β-lanthanum pentaborate / DFT (r2SCAN) / square root of the a-axis mean-square displacement of O at 298 K: 0.083 Å / root-mean-square displacement of oxygen atoms along b at 298 K: 0.084 Å / O c-axis RMS displacement at 298 K: 0.082 Å